We ran r2SCAN+rVV10 on (Ba, Nb)-codoped t-ZrO2 (P42/nmc) with dopants on 3.12% and 6.25% of cation sites, respectively (zero external stress, random alloy modelled by one Zr29Nb2BaO64 SQS) and found that its mean interatomic distance from Nb to its bonded neighbors is 1.942 Å. When a Zn atom (bonded to 4 O at 1.92 to 2.07 Å; 3.6 Å from the defect's centre; 1.2 Å into the amorphous HfO2 from the interface) at an O vacancy (charge +2; 2.4 Å into the amorphous InGaZnO4 from the interface) in a stack of amorphous HfO2 on amorphous InGaZnO4 is calculated with PBEsol ΔSCF on HSE06 geometries (remark: atoms' shifts narrowly missed their lab check; one small model of the interface; includes a wider rearrangement of the stack; atoms move off their sites; the band offset between the layers probably has the wrong sign), the zinc 2p binding energy minus its average over the interior of the amorphous InGaZnO4 lacking the defect is 0.04 eV, the initial-state contribution to the Zn 2p core-level shift relative to the mean line position inside defect-free amorphous InGaZnO4 is 0.04 eV and the final-state relaxation component of the zinc 2p photoemission shift from the average line inside the amorphous InGaZnO4 before the defect is introduced is 0.00 eV. When the (Ge(Si) + Hf(Si)) complex in quartz (silicon dioxide) (P3221, #154) (charge -1, spin 1/2, about C1 symmetry, nucleus: O with 1 Ge at 1.79 Å and 1 Hf at 1.92 Å, 1.79 Å from the atom with the most spin) is calculated with r2SCAN on HSE06 geometries (remark: a lower, rearranged state exists; in a test radical the isotropic part was over 25% off the all-electron value), the ¹⁷O isotropic hyperfine coupling constant is -12.0 MHz and the electron–nuclear dipolar coupling constant T for ¹⁷O (A∥ = A_iso + 2T) is -4.57 MHz. When the (Li(Mg) + N(O)) complex in magnesia (charge -1, spin 1/2, about C4v symmetry, nucleus: O with 6 Mg at 2.09 to 2.15 Å, 2.97 Å from the atom with the most spin, mean of 4 alike) is calculated with HSE06 hybrid DFT, the principal component of A(¹⁷O) with the smallest absolute value is -1.73 MHz, the intermediate-magnitude principal value of the ¹⁷O hyperfine tensor is -1.73 MHz, the largest-magnitude principal value of the ¹⁷O hyperfine tensor is -10.7 MHz and the A_iso^core(¹⁷O) is 2.21 MHz. When the aqueous cleavage of the Si-B bond of SiH2(OH)-BH3⁻ (a cluster model of boron-doped silicon) by NH2O⁻ (3 further explicit waters, etchant at 1 mol/L, direct path with no adduct) is calculated with ωB97M-V/SMD//B3LYP-D4 (remark: this method missed its lab check; continuum solvation is poor at so high a charge), the gas-phase electronic energy term in the Gibbs free energy barrier ΔG‡ at 25 °C is 340.6 kJ/mol, the continuum solvation contribution to the Gibbs energy of activation at 25 °C is -270.8 kJ/mol, the zero-point correction to the Gibbs free energy barrier at 25 °C is 4.7 kJ/mol, the thermal enthalpy correction to ΔG‡ (excluding ZPE) at 25 °C is -3.7 kJ/mol and the −TΔS contribution to ΔG‡ at 25 °C is 57.0 kJ/mol. When the (B(Be) + F(O)) complex in alpha-beryllia (charge 0, atom: B with 3 O at 1.45 to 1.62 Å and 2 Be at 1.88 to 1.97 Å, part of the defect) is calculated with r2SCAN ΔSCF (remark: such values missed their lab check, which had only other elements), the ΔEB(B 1s) relative to B_Be (q = +1) is -4.30 eV, the initial-state term of ΔEB(B 1s) (reference: B on the Be site, defect charge +1) is -3.76 eV and the final-state contribution to the B 1s core-level shift relative to B on the Be site in charge state +1 is -0.54 eV. When the (F(O) + P(Si)) complex in zircon (ZrSiO4) (charge +1, spin 1/2, about Cs symmetry, nucleus: Si with 4 O at 1.63 to 1.65 Å, 2.72 Å from the atom with the most spin) is calculated with HSE06 hybrid DFT (remark: this charge is never the stable one), the N↑ − N↓ in the atom's Voronoi cell is 0.021 electrons, the Ns↑ − Ns↓ in the atom's PAW sphere is -0.002 electrons, the Np↑ − Np↓ in the atom's PAW sphere is -0.003 electrons and the d contribution to the site's PAW-sphere spin magnetisation is 0.002 electrons. We ran HSE06 hybrid DFT on a Ge vacancy near the SiO2/strained Si0.75Ge0.25(110) interface (in-plane lattice parameter of Si) (2.8 Å inside the Si0.75Ge0.25 layer from interface no. 1, 4-fold Si coordination) (remark: one site in one model; one charge is only metastable; the defect moves or rebonds away from this site; includes a wider rearrangement of the stack; not converged with the cell's size; this method missed its lab check) and found that its thermodynamic charge-state transition energy (+2/0) from the valence band top of Si0.75Ge0.25 is -0.31 eV, its thermodynamic transition level (+2/0), energy below the conduction band edge of Si0.75Ge0.25 is 1.21 eV, its thermodynamic transition level ε(+2/0) relative to the valence band maximum of amorphous SiO2 is 3.50 eV and its thermodynamic transition level (+2/0), energy below the conduction band minimum of amorphous SiO2 is 3.97 eV. When the band of the bend of CH bonded to two C and Ir (the 6th highest in wavenumber of 6 such; 3 modes per cell) at the reacting site after the step RuCp2 → Ru(C5H5)* + C5H5* on p(2×2)-O on Ir(111) at a quarter monolayer in fcc hollows (in-plane cell area of 1.0 nm²) is calculated with r2SCAN+rVV10 (remark: such values missed their lab check in r2SCAN+rVV10; the product may have lower forms), the lower end of the band's harmonic frequency range is 851 1/cm and the position of the band's highest-lying mode in the harmonic approximation is 873 1/cm. We ran ωB97X-D3(BJ) on the gas-phase oxidative addition of SiH2Cl2 to the acetylacetonate complex Ir(C2H4)(acac), yielding the chlorine-bearing product Ir(SiH2Cl)(C2H4)(acac)Cl (acac: acetylacetonate) and found that its first reactant's Hirshfeld charge on iridium is 0.18 e, its Si–Cl interatomic distance for the bond undergoing reaction in the second reactant is 2.04 Å, its Si–Cl Mayer bond order in the second reactant (reacting bond) is 1.18 and its Hirshfeld charge at the Si center of the second reactant is 0.35 e. We ran optB88-vdW//rev-vdW-DF2 on AlCl3 adsorbed on the I-precovered Al-terminated θ-CuAl2(001) surface (6.8 I atoms/nm²) (in-plane cell area 1.46 nm²) (remark: the same calculation in rev-vdW-DF2 missed its lab check on clean surfaces; the surface itself rearranges) and found that its chemisorption or physisorption energy (negative if bound) is -0.81 eV. When Si on Hf's site in a stack of amorphous HfO2 between TiN(001) electrodes (3.1 Å from the electrode's outer plane at interface 1, in the amorphous HfO2, at a site bonded to 1 N + 5 O, 8.6×10¹³ per cm²) is calculated with r2SCAN meta-GGA (remark: one site in one model; the defect moves or rebonds away from this site; includes a wider rearrangement of the stack; not checked against measurements), the defect formation energy at the Fermi level of the electrode, relative to Si and hcp Hf is 2.99 eV. We ran PBEsol on rescaled r2SCAN geometries on a pair of substitutional silicon (replacing molybdenum) and interstitial oxygen atoms in molybdenum (Im-3m, #229) (108-atom host supercell, defects separated by 1.73 Å, no host atom adjacent to both, 5 molybdenum atoms next to the oxygen) (remark: not checked against measurements; the interaction reaches far, so further shells and periodic images may matter) and found that its binding energy Eb (positive values indicate an attractive interaction) is 0.822 eV. When N diffusion along the coincidence interface of Ru(0001) with β-Si3N4(0001) (25:3 heterointerface supercell, azimuthal angle 30°, misfit strain of 2.6% and 2.6% accommodated in Si3N4) is calculated with RPBE (remark: the same calculation in r2SCAN missed its lab check; an idealized interface), the Q ∥ [2-1-10] (incl. any defect formation) is 2.41 eV, the Q ∥ [01-10] (incl. any defect formation) is 2.41 eV, the activation energy difference relative to bulk diffusion, along the easiest direction is 1.53 eV and the Qgb − Qv + E_seg (minimum over directions, E_seg < 0 for segregation) is -0.66 eV. We ran PBEsol on HSE06 geometries on the (Ta(Hf) + V(O)) complex in HZO (Pc, #7) (polar orthorhombic phase, Hf and Zr in alternate (001) planes, charge 0, spin 1/2, on the O site with 2 Hf and 2 Zr at a mean 2.19 Å, about C1 symmetry, nucleus: Zr with 6 O at 2.07 to 2.36 Å, 3.27 Å from the atom with the most spin) and found that its N↑ − N↓ in the atom's Voronoi cell is 0.086 electrons. We ran optB88-vdW//rev-vdW-DF2 on the surface reaction NH3* + Cl* → NH2* + HCl* on the Si-terminated Mo5Si3(110) surface (remark: not checked against measurements) and found that its surface reaction energy ΔE, each adsorbate in its own cell is 1.04 eV. We ran r2SCAN+rVV10//rev-vdW-DF2 on the surface reaction Si3H8* → SiH3SiH2SiH2* + H* on silicon-terminated CoSi2(111) precovered with 1.8 PF3/nm² (in-plane cell area 1.12 nm²) (remark: not checked against measurements) and found that its surface reaction energy ΔE, each adsorbate in its own cell is -1.24 eV. We ran r2SCAN ΔSCF on r2SCAN+rVV10 geometries on an F atom (bonded to Al of the surface; one of 2 alike) of reacted F2 (split into 2 × F (on Al)) on bare Al(111) (coverage 0.91 per nm²) (remark: its lab check passed, but had no case like this; other products may be lower) and found that its F 1s core-level binding energy relative to EF (calibrated against one experimental peak) is 683.79 eV. When the (Ti(Si) + H(i)) complex in beta-silicon nitride (total magnetic moment 1 μB for q = 0 and 0 μB for q = -1, metastable configuration at q = -1) is calculated with HISS (remark: a lower electronic state was found; such barriers missed their lab check, and real ones can be far lower), the classical e⁻ capture barrier (CCD curve crossing, q_initial = 0) is 0.02 eV and the Marcus activation energy for electron capture by the defect in charge state 0 is 0.00 eV. When an In atom (bonded to 5 O and 1 H; to 5 O without the defect; 1.94 Å from the defect) at an O vacancy holding one H (charge -1; as H on metal; the missing O was bonded to 2 Ga; nearest metals Ga at 1.4 Å, Ga at 1.7 Å, Ga at 2.6 Å, In at 2.9 Å and In at 3.5 Å) in amorphous In-Ga oxide (In:Ga = 1:2) is calculated with r2SCAN meta-GGA (remark: not checked against measurements; a learned potential made the glass; metals trap two of the electrons, and in HSE06 such forms are almost never as stable as charge +1; without the cell's charged background, about 0.2 eV higher per unit of positive charge; with the core hole its sign may differ), the initial-state In 1s core-level binding energy shift relative to the In average in the defect-free film is 0.05 eV and the initial-state In 1s core-level binding energy shift relative to the same atom in the defect-free structure is -0.37 eV. When the formation of SiH2Cl* and Cl* from SiH2Cl2* on the Co/Si-terminated CoSi(100) slab with PF3 preadsorbed at a surface density of 4.3 nm⁻² (in-plane cell area 1.17 nm²) is calculated with rev-vdW-DF2 (remark: this method missed its lab check on clean surfaces' barriers; the barrier may be too low, as DFT didn't follow the whole path), the ETS − EIS, with the adsorbed reactant as initial state is 0.78 eV, the Ea of the reverse step, with the products adsorbed apart as the reference is 1.10 eV, the transition-state energy referenced to the vapour-phase reactant is -0.10 eV and the transition-state destabilisation relative to the clean surface, both energies referenced to the gas (positive = less stable) is 1.14 eV. When a Na(Al) center in corundum (aluminum oxide) (charge 0, spin 1, about C1 symmetry, nucleus: O with 3 Al at 1.87 to 1.96 Å and 1 Na at 2.11 Å, with the most spin, mean of 2 alike) is calculated with DD-PBE0 on HSE06 geometries, the ¹⁷O isotropic hyperfine coupling constant is -27.9 MHz, the electron–nuclear dipolar coupling constant T for ¹⁷O (A∥ = A_iso + 2T) is -53.9 MHz, the e²qQ/h for ¹⁷O is -11.3 MHz and the N↑ − N↓ in the atom's Voronoi cell is 0.663 electrons. When a C atom (in C9H24NO3Si, which has no bond to the surface; bonded to 2 H, O and C; 3.9 Å above the adsorbate-free surface's top heavy atom) of reacted (3-aminopropyl)triethoxysilane (turned into C9H24NO3Si (with H from the slab, with no bond to the surface)) on Ru(0001) surface with a monolayer of hydrogen adsorbed at fcc hollow sites (surface concentration Γ = 0.63 nm⁻²) is calculated with r2SCAN ΔSCF on r2SCAN+rVV10 geometries (remark: not checked against measurements; other products may be lower), the initial-state part of the C 1s shift (relative to C bonded to 2 H, O and C in gaseous APTES, after adding the adsorbate-free surface's work function) is 1.29 eV. When an O vacancy with added F near the interface of amorphous Al2O3 on amorphous SiO2 (1.7 Å into the amorphous SiO2 from interface 1) is calculated with HISS (remark: one site in one model; shallow levels aren't counted; includes a wider rearrangement of the stack), the most stable defect charge state with the Fermi energy at the amorphous Al2O3 valence-band edge is 1 e and the charge state of lowest formation energy at the conduction band minimum of amorphous Al2O3 is -1 e.